O2RbSm [R-3m, No. 166] was studied in PBEsol, where its enthalpy of formation equals -2.5 eV atom⁻¹.
Within RPA@r²SCAN, Zr2HgAl [I4/mmm] is found to have an enthalpy of formation of -0.3 eV atom⁻¹.
PTi2 [Pnma, No. 62] was studied in r2SCAN, where its enthalpy of formation equals -1.2 eV atom⁻¹.
AgMgRbTe2 [Cmme, No. 67] was studied in PET-MAD-S 1.6 (machine-learned potential), where its enthalpy of formation equals -0.9 eV atom⁻¹.
Within PBEsol, Ga2In2SbTe3 [Imm2, No. 44] is found to have an enthalpy of formation of -0.2 eV atom⁻¹.
Ag2HfO6W [R3, No. 146] was studied in PBEsol, where its enthalpy of formation equals -1.9 eV atom⁻¹.
C6HfSi2Ti3 [P3m1, No. 156] was studied in PET-MAD-S 1.6 (machine-learned potential), where its enthalpy of formation equals -0.3 eV atom⁻¹.
C4Ge4PbSi6Sn [Amm2, No. 38] was studied in optB86b-vdW (remark: doubtful: it includes the strain energy of another functional's geometry), where its enthalpy of formation equals 0.3 eV atom⁻¹.
RhSc5Zn4 [P4/mmm, No. 123] was studied in PET-OMAD-S (machine-learned potential), where its enthalpy of formation equals -0.5 eV atom⁻¹.
Within RPA@r²SCAN, InSc2Ti [P4/mmm, No. 123] is found to have an enthalpy of formation of -0.2 eV atom⁻¹.
BiCl6Tl [R-3m, No. 166] was studied in r2SCAN, where its enthalpy of formation equals -0.8 eV atom⁻¹.
MgS4Ta2 [Pnnm, No. 58] was studied in optB88-vdW (remark: doubtful: it includes the strain energy of another functional's geometry), where its enthalpy of formation equals -1.4 eV atom⁻¹.
Nb2Ru3Ta3 [Cmmm, No. 65] was studied in WC (remark: doubtful: it includes the strain energy of another functional's geometry), where its enthalpy of formation equals -0.3 eV atom⁻¹.
Within PBEsol, AgScSe2 [P4_2/m, No. 84] is found to have an enthalpy of formation of -0.9 eV atom⁻¹.
In4AlAs3Sb2 [Imm2] was studied in r²SCAN+D4 (remark: doubtful: it includes the strain energy of another functional's geometry), where its enthalpy of formation equals -0.3 eV atom⁻¹.
Within HSE06, Hg2MgTe3 [Cc, No. 9] is found to have an enthalpy of formation of -0.5 eV atom⁻¹.